First-principles data

With HSE, we obtain for the P_{Ge}-Fᵢ associate in Ge-I a pair binding energy (P_{Ge}⁺¹ + Fᵢ⁻¹ ⇌ (P_{Ge}–Fᵢ)⁰, > 0 is attractive) of 0.42 eV.
With r²SCAN, we obtain for the (001) surface of Ca4Fe9O17 (C2) (ending in 3 O over Fe) an electron work function of 5.6 eV.
With r²SCAN, we obtain for Va_{Cd}⁰ in zinc-blende CdS (F4̄3m) (cadmium chemical potential at its upper limit) a formation energy of 4.3 eV.
Calculations on the Co–Mn antisite pair in L21 Co₂MnSn (charge: 0) with r²SCAN yield a ΔE for site exchange of a nearby atom pair of 0.79 eV.
Calculations on Sr on Zr's site next to interstitial F in monoclinic ZrO2 (P21/c) with PBE0 (remark: Sr_Zr–F_i(0) can rearrange into a lower defect; the host may rearrange around Sr_Zr–F_i(0); Sr_Zr–F_i can rearrange into a lower defect; the host may rearrange around Sr_Zr(0); the host may rearrange around F_i(0); F_i can rearrange into a lower defect) yield a pair binding energy (Sr_{Zr}⁰ + Fᵢ⁰ ⇌ (Sr_{Zr}–Fᵢ)⁰, > 0 is attractive) of 1.67 eV.
With HSE, we obtain for the (111) surface of half-Heusler TiPtSn (F-43m) (ending in Ti over Pt, from the bulk band edges) an E_vac − E_CBM of 2.9 eV.
Calculations on AuAlTe₂ (Pccm) with r2SCAN+rVV10 yield an E_exfol of 15.6 meV/Å^2, an energy cost per atom of exfoliating a layer of 92 meV atom⁻¹, an exfoliation energy from a more stable stacking of 19.4 meV/Å^2 and a monolayer ionization energy of 5.26 eV.
With r2SCAN+rVV10 with HSE06 band edges, we obtain for interstitial Mg in Mg2TeS (P3m1) (in the growth that favours it most) (remark: further charges may be stable) a charge-state +2 formation energy (E_F at the VB maximum) of -1.68 eV.